Task: estimate the r²SCAN shifted to the HSE06 gap result for SrMg2MoN4 (space group Pmn21).
Answer: onset of direct absorption at 1 per μm 4.17 eV, calculated onset above band gap 0.20 eV, onset of direct absorption at 10 per μm 4.26 eV, direct absorption at 589 nm 0.00 per μm and efficiency of an ideal solar cell 0.5 μm thick by direct absorption 0.0 %

Q: What does DFT-r2SCAN give for La12Ni6Ge (space group Im-3)?
A: The reflectance (450 nm) is 52 %, the reflectance (550 nm) is 55 %, the reflectance (633 nm) is 57 % and the reflectance (650 nm) is 58 %.

Task: estimate the r²SCAN+rVV10 result for C8H7KO2S (space group P21/c).
Answer: field gradient Vzz (K) 1.51 ×10²¹ V/m², field gradient's asymmetry (K) 0.75, quadrupole coupling size (K) 2.20 MHz, highest NQR line (K) 1.20 MHz, field gradient Vzz (S) 17.1 ×10²¹ V/m² and field gradient's asymmetry (S) 0.91

Q: What does DFT-r2SCAN give for Ba4AgTi3O12 (space group Im-3m)?
A: The reflectance (450 nm) is 15 %, the reflectance (550 nm) is 10 %, the reflectance (633 nm) is 8 % and the reflectance (650 nm) is 9 %.

Q: What does DFT-r2SCAN give for Zr2RuRh (space group P4/mmm)?
A: The colour CIELAB (L*) is 73, the colour CIELAB (a*) is 3, the colour CIELAB (b*) is 2 and the colour CIELAB (C*) is 3.

Q: What does r²SCAN+U give for TlFeOsO6 (space group P312)?
A: The resistivity times mean free path along worst axis is 47.8 ×10⁻¹⁶ Ω m² and the spin polarisation of current is 10 %.

Task: estimate the r²SCAN + SOC result for Rb2Pb2Te2S (space group C2/m).
Answer: valence spin splitting 0.00 meV, valence spin splitting coefficient α 0.00 eV Å, conduction spin splitting 0.00 meV and conduction spin splitting coefficient α 0.00 eV Å

Task: estimate the DFT-r2SCAN result for Mg2RhIrSn4 (space group Amm2).
Answer: electrons per atom (filled shells, Sn 5p) 2.9 and band centre from the Fermi level (filled shells, Sn 5p) -3.72 eV